gas-phase reaction MoO2Br2 + C6H5OH → MoO(OC6H5)(OH)Br2, second reactant: a molecular model of a phenolic hydroxyl; surface modeled: an oxidised carbon mask, or a resist by ωB97M-V//ωB97X-D3(BJ) (remark: not checked against measurements) → enthalpy change from reactants to products at 298 K -17.9 kJ mol⁻¹, molar Gibbs energy change on reaction at 100 °C and a pressure of 1 bar 47.8 kJ mol⁻¹, molar Gibbs energy change on reaction at 200 °C and a pressure of 1 bar 66.5 kJ mol⁻¹, molar Gibbs energy change on reaction at 300 °C and a pressure of 1 bar 85.0 kJ mol⁻¹, molar Gibbs energy change on reaction at 400 °C and a pressure of 1 bar 103.5 kJ mol⁻¹
the gas-phase oxidative addition RhCl(CO)2 + CH4 → RhH(CH3)Cl(CO)2 by CCSD(T)//ωB97X-D3(BJ) (remark: the same calculation in ωB97M-V missed its lab check on transition metals' reaction enthalpies) → enthalpy change from reactants to products at 298 K 44.7 kJ mol⁻¹
gas-phase reaction RuO4 → RuO3 + O by ωB97M(2)//PBE0-D3(BJ) (remark: not checked against measurements) → molar enthalpy of reaction at 298 K 395.5 kJ mol⁻¹
gas-phase ligand exchange Cu(iPr-amd) + SiH2Cl2 → CuCl + SiH2ClN(C(CH3)(NCH(CH3)2))(CH(CH3)2), iPr-amd: N,N'-diisopropylacetamidinate by PBE0-D3(BJ)//ωB97X-D3(BJ) (remark: not checked against measurements) → enthalpy change from reactants to products at 298 K -52.5 kJ mol⁻¹
gas-phase reaction CH3CH2OH + Si(NH2)4 → NH3 + Si(NH2)3(OCH2CH3), second reactant: a molecular model of an amino group; surface modeled: silicon nitride by r²SCAN-D4//ωB97X-D3(BJ) (remark: not checked against measurements) → enthalpy change from reactants to products at 298 K -49.3 kJ mol⁻¹
gas-phase reaction CH3CHNC(CH3)NC(CH2)CH3 → CH3CHNCNC(CH2)CH3 + CH3 by optB88-vdW//PBE0-D3(BJ) (remark: not checked against measurements) → molar enthalpy of reaction at 298 K 303.5 kJ mol⁻¹
the gas-phase reaction Al(CH3CH(CH2)CH3)2(N(CH3)2) → Al(CH3CH(CH2)CH3)(N(CH3)2) + CH3CH(CH2)CH3 by RPBE//PBE0-D3(BJ) (remark: not checked against measurements) → molar enthalpy of reaction at 298 K 262.9 kJ mol⁻¹
the gas-phase insertion In(CH3)3 + SiH2 → In(SiH2CH3)(CH3)2 by CCSD(T)//ωB97X-D3(BJ) → enthalpy change from reactants to products at 298 K -260.3 kJ mol⁻¹
gas-phase reaction TaHF4 → TaF3 + HF by ωB97M-V//PBE0-D3(BJ) (remark: not checked against measurements) → reaction enthalpy change, ΔH<sub>rxn</sub> (298 K) 274.1 kJ mol⁻¹, Gibbs energy change on reaction at 298 K and 1 bar 233 kJ mol⁻¹, Gibbs energy change on reaction at 500 K and 1 bar 204 kJ mol⁻¹, Gibbs energy change on reaction at 700 K and 1 bar 177 kJ mol⁻¹
vapor-phase conversion of NiCl<sub>2</sub> into NiH(NH<sub>2</sub>)Cl<sub>2</sub> via NH<sub>3</sub> oxidative addition by PBE0-D3(BJ)//ωB97X-D3(BJ) (ωB97X-V for some structures) (remark: the same calculation in ωB97M-V missed its lab check on transition metals' reaction enthalpies; spin-contaminated; a species has a lower, rearranged form) → enthalpy change from reactants to products at 298 K 198.0 kJ mol⁻¹
the gas-phase reaction GeH3(OH) → GeH2 + H2O by ωB97M-V//PBE0-D3(BJ) (remark: not checked against measurements) → reaction enthalpy change, ΔH<sub>rxn</sub> (298 K) 157.5 kJ mol⁻¹, Gibbs energy change on reaction at 298 K and 1 bar 117 kJ mol⁻¹, Gibbs energy change on reaction at 500 K and 1 bar 89 kJ mol⁻¹, Gibbs energy change on reaction at 700 K and 1 bar 62 kJ mol⁻¹
vapor-phase conversion of Pt(CH<sub>3</sub>)<sub>2</sub>(CO) into PtH(CH<sub>3</sub>)<sub>2</sub>Cl(CO) via HCl oxidative addition by CCSD(T)//ωB97X-D3(BJ) (remark: the same calculation in ωB97M-V missed its lab check on transition metals' reaction enthalpies; a species has a lower, rearranged form) → enthalpy change from reactants to products at 298 K -49.2 kJ mol⁻¹
gas-phase reaction AlH(CH3)F → AlF + CH4 by ωB97M(2)//PBE0-D3(BJ) (remark: not checked against measurements) → molar enthalpy of reaction at 298 K 43.7 kJ mol⁻¹
the gas-phase reaction Sr(NMe2)2 → SrH(NMe2) + MeN=CH2 by ωB97M-V//PBE0-D3(BJ) (remark: not checked against measurements) → reaction enthalpy change, ΔH<sub>rxn</sub> (298 K) 155.2 kJ mol⁻¹, Gibbs energy change on reaction at 298 K and 1 bar 104 kJ mol⁻¹, Gibbs energy change on reaction at 500 K and 1 bar 67 kJ mol⁻¹, Gibbs energy change on reaction at 700 K and 1 bar 29 kJ mol⁻¹
oxidative-addition pathway from Ir(acac)(CO) + H<sub>2</sub> to IrH<sub>2</sub>(acac)(CO) in the gas phase, acac: acetylacetonate by r²SCAN-D4//ωB97X-D3(BJ) (remark: the same calculation in ωB97M-V missed its lab check on transition metals' reaction enthalpies) → enthalpy change from reactants to products at 298 K -197.8 kJ mol⁻¹
vapor-phase ligand metathesis of MoF<sub>6</sub> with SiH<sub>2</sub>Cl<sub>2</sub> giving MoClF<sub>5</sub> and SiH<sub>2</sub>ClF by CCSD(T)//ωB97X-D3(BJ) (remark: not checked against measurements) → enthalpy change from reactants to products at 298 K -22.1 kJ mol⁻¹